Computed values

## ordered Sc0.5Al0.5N [Cm], scandium-site strontium (site 2 of 3), 16.7% Sr
HSE06 results
calculated largest gap near EF: 2.827 eV
calculated E_LUMO − E_HOMO: 0.455 eV
total spin magnetic moment of the cell: 1 Bohr magnetons
maximum site-projected spin moment: 0.493 Bohr magnetons

## L12 ScIn3
AM05 results
average DOS within approximately ±0.4 eV of the Fermi level: 0.406 states/eV per atom

## ordered LaAl0.5Ga0.5O3 [R-3]
r²SCAN results
average volume per atom: 11 A^3/atom

## zinc-blende SiC
r²SCAN results
highest Γ-point phonon frequency of the simulation cell: 833.1 cm⁻¹

## CuPt-type In0.5Ga0.5As(11-20) surface, 12.5 Å film
r²SCAN+D4 results
remark: doubtful: it includes the strain energy of another functional's geometry
surface energy: 0.7 J/m2

## ordered ScSbSe0.5STe1.5, ultrathin sheet
PBE results
remark: doubtful
VBM depth below vacuum: 5.4 eV

## inverse spinel MgGa2O4 [Imma], neutral hydrogen at an interstitial site, 28-atom cell, from the pure elements
MACE-MPA-0 (machine-learned potential) results
E_form: 0.9 eV

## Pt2Al3 [P-3m1]
TPSS results
average DOS within approximately ±0.4 eV of the Fermi level: 0.189 states/eV per atom

## PdPt5Ge3 [Amm2]
PET-OMat-S (machine-learned potential) results
average volume per atom: 16 A^3/atom

## Li2CuO2(010) surface [Immm], 3.7 Å film
PBE results
VBM depth below vacuum: 3.2 eV

## ordered ZnS0.6Se0.4 [I-4m2]
PBEsol+D3(BJ) results
calculated largest gap near EF: 1.768 eV
calculated E_LUMO − E_HOMO: 1.768 eV

## RhCo(11-20) surface [P-6m2], 6.6 Å film
PBEsol results
remark: doubtful: it includes the strain energy of another functional's geometry
surface energy: 3.0 J/m2